Computed values

| formula | symmetry | case | theory | remark | result |
|---|---|---|---|---|---|
| amorphous In-Ga-Zn oxide (In:Ga:Zn = 10:1:1) | - | O atom (bonded to 3 In; 2.84 Å from the defect) at an O vacancy (charge +2; the missing O was bonded to 4 In; nearest metals In at 2.1 Å, In at 2.2 Å, In at 2.5 Å, In at 2.6 Å and Zn at 3.4 Å) | LAK on r2SCAN geometries | such values missed their lab check; a learned potential made the glass | ¹⁷O quadrupole coupling C_Q (eQV_zz/h) 4.76 MHz |
| gas-phase reaction Ru(EtCp)(dmpd) + SiH(NH2)3 → RuH(EtCp) + Si(NH2)3(CH(C(CH2)(CH3))2) | - | second reactant: a molecular model of a hydride on nitride; surface modeled: silicon nitride; dmpd: 2,4-dimethylpentadienyl | PBE0-D3(BJ)//ωB97X-D3(BJ) | not checked against measurements | enthalpy change of the reaction at 298 K 294.6 kJ mol⁻¹ |
| clean β-Ga2O3(010) | - | ordered monolayer of the sulfonic acid C4H10O3S (R-SO3H → RSO3* + H*, R = butyl, H* on a surface anion) | r2SCAN+rVV10 on rev-vdW-DF2 geometries | this kind of calculation missed its lab check | packing density with the lowest energy per molecule among 1.46, 2.91 and 4.37 1.46 molecules/nm² |
| amorphous gallium zinc oxide with an atomic Ga:Zn ratio of 1:2 | - | O atom (neighbours Ga at 1.87 Å (which has 4 O), Ga at 1.95 Å (4 O), Zn at 2.07 Å (4 O), Zn at 2.16 Å (4 O); 2.89 Å from the defect) at an O vacancy (charge +2; the missing O was bonded to 3 Zn; nearest metals Zn at 2.1 Å, Zn at 2.7 Å, Zn at 2.7 Å, Ga at 3.2 Å and Zn at 3.3 Å), broadening of 1 eV, energy axis shifted so the ZnO peak matches experiment | r2SCAN with half a core hole | such values missed their lab check; a learned potential made the glass; includes a lasting rearrangement of the glass | leading-edge position of the O K-edge XAS at σ_abs = 0.25 Mb 532.66 eV; spectral centroid Ec of the oxygen K-edge absorption in the range 528 to 548 eV 539.09 eV; E_peak (O K-edge XAS, peak 1 of 4) 534.9 eV; E_peak (O K-edge XAS, 2nd of 4 peaks) 536.7 eV; oxygen K-edge NEXAFS peak position (3rd peak out of 4) 539.1 eV; position of the 4th of 4 absorption peaks at the O K edge 546.5 eV |
| Rh monomer at an A step (square microfacet) on Ni(111) | - | - | transition-state theory on RPBE | the same calculation in r2SCAN+rVV10 missed its lab check on barriers | Γ_hop per path for step descent at 25 °C 4.1 s⁻¹; Γ_hop per path for step descent at 100 °C 930 s⁻¹; Γ_hop per path for step descent at 250 °C 450000 s⁻¹; Γ_hop per path for step descent at 400 °C 1.4e+07 s⁻¹ |
| hydroxylated hexagonal La2O3(0001), with 10.0 OH per nm² | - | surface O atom (bonded to 2 H and 2 La; donating an H bond to F, donating an H bond to O; 0.2 Å above the adsorbate-free surface's top heavy atom) beside intact adsorbed MoF6, coverage 0.83 per nm² | PBEsol ΔSCF on r2SCAN+rVV10 geometries | its lab check passed, but had no case like this; one of several forms of this termination; the surface is metastable, as it has a lower form; a bond of the surface opens; a little less sure, as it converged slowly | BE(O 1s) relative to E_vac of the surface prior to adsorption (single-line experimental calibration) 536.32 eV |
| amorphous HfF4 | - | ligand transfer F* + SiHCl(CH3)2 → H* + SiFCl(CH3)2, which hands H to a top Hf atom (originally bonded to 6 F), 1.39 nm² cell | transition-state theory on RPBE//r2SCAN+rVV10 | r2SCAN+rVV10 missed its lab check on barriers; one site of one small amorphous model | log10 of the gas-surface reaction rate per open site in s⁻¹ at 1 Torr and 150 °C, gas phase as the initial state -17.4; log10 of the gas-surface reaction rate per open site in s⁻¹ at 1 Torr and 250 °C, gas phase as the initial state -14.2; log10 of the gas-surface reaction rate per open site in s⁻¹ at 1 Torr and 350 °C, gas phase as the initial state -12.0 |
| Cl at the Σ9 (221)[1-10] symmetric tilt grain boundary in bcc W | - | one solute atom per 0.90 nm² | r2SCAN meta-GGA | only its sign was checked against measurements | Rice-Wang ΔW_sep per solute, most favorable free-surface site on either side of the fracture (< 0 embrittling) -4.53 eV; Δ(2γ_int), solute at its most stable site on either fracture surface -0.80 J/m^2 |
| C in a subsurface interstitial site below the Ni-terminated (100) face of Ni2Si in the δ phase | - | axes b < a < c, 1.9 C atoms/nm², most stable site 2.15 to 4.3 Å deep | RPBE on rescaled rev-vdW-DF2 geometries | the same calculation in rev-vdW-DF2 missed its lab check on pure metals; the clean slab may be magnetic | E_abs (C reference: CH4(g) − 2 H2(g), exothermic if < 0) 4.07 eV |
| sapphire (Al2O3) | - | iridium interstitial defect, charge -2, spin 1/2, about C1 symmetry, nucleus: O with 4 Al at 1.81 to 2.14 Å, 4.48 Å from the atom with the most spin | HSE06 hybrid DFT | a lower, rearranged state exists | atomic p spin population ρp (PAW sphere) 0.009 electrons |
| diffusion of the interstitial B along the Σ7 (321)[-111] symmetric tilt grain boundary in CsCl-type NiAl | - | - | r2SCAN meta-GGA | not checked against measurements | diffusion barrier along [-111] 1.03 eV; diffusion barrier along [1-45] 2.38 eV; migration barrier along the easiest direction, referenced to bulk 0.78 eV; migration barrier in the easiest direction minus the bulk's, plus the segregation energy -2.03 eV |
| bare InP(110) surface | - | C atom (in CH3O; bonded to 3 H and O) of the adsorbed product of the step MeOH → OMe* + H* (MeOH dissociates at a bond to H), 0.68 nm⁻² coverage | HSE06 ΔSCF on r2SCAN+rVV10 geometries | not checked against measurements; the product may have lower forms | C 1s XPS chemical shift from C bound to 3 H and one O in gaseous methanol -2.58 eV |
| HfZrO4 | Pc, No. 7 | oxygen vacancy paired with a hydrogen interstitial defect, O site, CN = 2 Hf + 2 Zr, ⟨d⟩ = 2.19 Å, M = 0 μB (q = -1) and 1 μB (q = -2), metastable geometry for q = -2 | HISS | the host also self-traps holes; such values missed their lab check | vertical emission energy for recombination of a valence band hole with the defect in charge state -2 5.16 eV |
| Hf on Mo's site in a stack of monoclinic HfO2(010) between Mo(110) electrodes with 5.6 more O per nm² | - | in the electrode's outer plane at interface 1, at a site bonded to 9 Mo + 2 O, 9.4×10¹³ per cm² | HSE06 hybrid DFT | one site in one model; a hybrid's energy for a metal is a doubtful reference; not checked against measurements | formation energy at the electrode's Fermi level (against hcp Hf and bcc Mo) -1.95 eV |
| wurtzite CdS (P63mc) with an Br-for-S substitution level of 1.39%, 2.8×10²⁰ per cm³ | - | periodic dopant array, charge state q = 0, cell fixed to the undoped r2SCAN+rVV10 lattice, no SOC | r2SCAN meta-GGA | not checked against measurements | EF relative to the CB edge (undoped host, equal number of excess electrons, jellium countercharge) 0.680 eV |
| equilibrium between [Sr(C3H3O4)(H2O)6]⁺ + H2O and [Sr(C3H2O4)(H2O)7] + H⁺ in water | - | ligand, in any protonation state: malonate | PBE0-D3(BJ)/SMD//B3LYP-D4 with 12 explicit outer waters | the same calculation in ωB97M-V/SMD missed its lab check; the method's mean absolute error on like measurements is 2.2 log units | negative base-10 logarithm of the acid dissociation constant at 25 °C 2.1 |
| a Si dangling bond (backed by two Ge and one O) near the interface of HfO2/SiO2 on Si0.75Ge0.25(001) strained to Si | - | 0.4 Å into the Si0.75Ge0.25 from interface 4, the lower (001) face of Si0.75Ge0.25 against SiO2, total charge +1, reaction: Si-H → H in one of that atom's back bonds | HSE06 hybrid DFT | one path at one site in one model; a carrier stays in the bands, so the reacting atoms have another charge; this method missed its lab check | forward barrier height 1.98 eV; reverse reaction barrier 0.13 eV; EFS − EIS 1.85 eV |
| silicon–silicon bond cleavage of SiH3–SiH3 by F⁻ in water, modelling silicon | - | without additional explicit water molecules, etchant 1 mol L⁻¹, associative route | ωB97M-V/SMD//B3LYP-D4 | this method missed its lab check; rough, as its top isn't a saddle; with so few waters the barrier may be far off | Gibbs free energy of activation ΔG‡ at 25 °C for the greatest climb from the reactants or any previously reached minimum 32.9 kJ mol⁻¹; decadic logarithm of the Eyring–Polanyi rate per bond in s⁻¹ at 25 °C with etchant at 1 mol dm⁻³ 7.0 |
| formation of [CeF3(OH)(H2O)2]⁻ from aqueous [CeF3(H2O)4] with release of H2O and H⁺ | - | - | ωB97M-V/SMD//B3LYP-D4 with no outer waters and a literature proton hydration energy | this method missed its lab check; the method's mean absolute error on like measurements is 4.1 log units | negative base-10 logarithm of the acid dissociation constant at 25 °C 13.3; ΔrG° at 25 °C 76.1 kJ mol⁻¹ |
| surface reaction cyclo[CH(SiI)CHCHCHCH](ads) → cyclo[CH(Si)CHCHCHCH](ads) + I(ads) on Ti5Si3(0001) with mixed Si/Ti termination | - | - | r2SCAN+rVV10//rev-vdW-DF2 | not checked against measurements; run without spin, with rev-vdW-DF2's change with spin added; the program warned about an electronic state | energy of reaction with all species adsorbed separately -1.18 eV |
| amorphous Ga-Zn oxide (Ga:Zn = 5:1) | - | O atom (bonded to 3 Ga; 2.99 Å from the defect) at an O vacancy holding one H (charge +1; as H on metal; the missing O was bonded to 3 Ga and 1 Zn; nearest metals Ga at 1.7 Å, Ga at 2.1 Å, Ga at 2.3 Å, Zn at 2.8 Å and Ga at 3.5 Å) | r2SCAN meta-GGA | not checked against measurements; a learned potential made the glass; without the cell's charged background, about 0.2 eV higher per unit of positive charge; with the core hole its sign may differ | O 1s XPS binding energy shift (initial-state approximation) referenced to the mean of all O sites in the defect-free film -0.18 eV; O 1s BE shift (initial state only, same atom, defective minus pristine) 0.15 eV |
| decomposition of surface-bound CH3CHCH2 to surface-bound CH2CHCH2 and H on Si-terminated IrSi(011) (b < a < c) bearing an Cl precoverage of 5.1 per nm² | - | surface cell area 1.57 nm² | rev-vdW-DF2 | this method missed its lab check on clean surfaces' barriers; the layer rearranges into a higher form than its reference, and a lower one may exist; any barrier to entering the layer is left out | apparent activation energy relative to the gas-phase reactant -0.08 eV |
| cassiterite (SnO2) | - | Fe_i migration, path: the lowest for long-range travel along one line, charge +3 | r2SCAN meta-GGA | the supercell may bias an open shell's anisotropy; not checked against measurements | slope of migration energy vs. tensile biaxial strain in the (001) plane -28 meV/%; dE_m/dε (uniaxial stress ∥ [100], tensile ε > 0) -6 meV/% |
| hydrogen-terminated Si0.5Ge0.5 (100)-(2×1) with singly capped dimer atoms, modified by adding 2.4 × 10¹⁴ cm⁻² of HCl | - | recoil ejection of Cl from the surface, outward normal impulse on an outermost chlorine atom bound to 1 surface silicon atom, 1.22 nm² simulation cell at 0 K | r2SCAN+rVV10 on r2SCAN geometries | not checked against measurements | ΔE for removal of neutral Cl to infinity (all atoms frozen) 4.53 eV |
| a-InGaZnO (In:Ga:Zn = 1:3:6) | - | O atom (bonded to 1 Ga and 3 Zn; 3.24 Å from the defect) at an O vacancy with one H 2.5 Å away (charge -1; as H on metal; the missing O was bonded to 1 Ga and 2 Zn; the metals nearest to the vacant site are Zn at 1.3 Å, Ga at 1.7 Å, Ga at 2.8 Å, Zn at 2.9 Å and Zn at 3.4 Å) | r2SCAN meta-GGA | such values missed their lab check; a learned potential made the glass; metals trap two of the electrons, and in HSE06 such forms are almost never as stable as charge +1 | ¹⁷O quadrupole coupling C_Q (eQV_zz/h) 4.44 MHz; quadrupolar asymmetry parameter ηQ 0.51 |
| gas-phase ligand metathesis of trimethyl(methylcyclopentadienyl)platinum with SiH2Cl2 giving chlorodimethyl(methylcyclopentadienyl)platinum and SiH2ClCH3 | - | - | ωB97X-D3(BJ) | - | reaction entropy change ΔS at 298 K and a pressure of 1 bar 3.7 J/(mol K) |
| amorphous indium zinc oxide with an atomic In:Zn ratio of 1:2 | - | 48 Zn atoms, defect-free quenched configuration #3 | r2SCAN with semicore states | such values missed their lab check; a learned potential made the glass | overall mean magnitude of the ⁶⁷Zn NMR quadrupolar coupling C_Q 20.8 MHz; ⁶⁷Zn QCC C_Q (mean magnitude over the 39 atoms with oxygen coordination number 4) 21.3 MHz; ⁶⁷Zn QCC C_Q (mean magnitude over the 8 atoms with oxygen coordination number 5) 19.3 MHz |
| the gas-phase ligand exchange NbI5 + SiH(CH3)3 → NbHI4 + SiI(CH3)3 | - | - | CCSD(T)//ωB97X-D3(BJ) | not checked against measurements | enthalpy change of the reaction at 298 K -13.9 kJ mol⁻¹ |
| OsAl | Pm-3m, No. 221 | K impurity, chemical potentials bounded by the elemental phases or spontaneous vacancy formation, competing compounds not considered | optB86b-vdW on r2SCAN geometries | the same calculation in r2SCAN missed its lab check; this route is in doubt | activation energy for Os-vacancy-mediated diffusion at equilibrium under Os-rich conditions, referenced to the most stable site 3.71 eV; Q (V_Os mechanism, equilibrium, Al-rich, from the most stable site) 2.97 eV |
| reaction TaCl5* → TaCl4* + Cl* on Si-terminated TaSi2(10-12) precovered with 6.5 CH3 per nm² | - | surface cell area 1.53 nm² | rev-vdW-DF2 | this method missed its lab check on clean surfaces' barriers; the surface itself rearranges; the layer rearranges into a higher form than its reference, and a lower one may exist; getting through the layer probably has a higher barrier; no saddle, and the path may rise further | maximum energy along the proposed reaction path, relative to the adsorbed reactant 0.66 eV; top of the proposed energy profile, with the gas-phase reactant as the zero of energy 0.05 eV |
| amorphous In-Zn oxide (In:Zn = 1:3) | - | H atom (neighbours Zn at 1.88 Å (which has 4 O), Zn at 1.90 Å (3 O), Zn at 1.97 Å (4 O); nearest O at 2.92 and 2.95 Å) at an O vacancy holding one H (charge +1; as H on metal; the missing O was bonded to 4 Zn; nearest metals Zn at 1.9 Å, Zn at 2.0 Å, Zn at 2.0 Å, Zn at 3.0 Å and Zn at 3.5 Å) | r2SCAN meta-GGA | such values missed their lab check, which had only other elements; a learned potential made the glass | C_Q(²H) -0.028 MHz; quadrupolar asymmetry parameter ηQ 0.66 |
| bare (111)-oriented palladium surface | - | ordered monolayer of the phosphonic acid C18H39O3P (R-PO(OH)2 → RPO3H* + ½ H2, R = octadecyl) | BEEF-vdW on rev-vdW-DF2 geometries | not checked against measurements; r2SCAN+rVV10's magnetism here may be an artefact; a small difference, which magnifies errors; at one density or more, without spin, though the layer may be magnetic | differential reaction energy per molecule from 3.81 to 4.36 molecules/nm² (negative = favorable) -0.5 eV; differential reaction energy per molecule from 4.36 to 5.09 molecules/nm² (negative = favorable) 1.3 eV |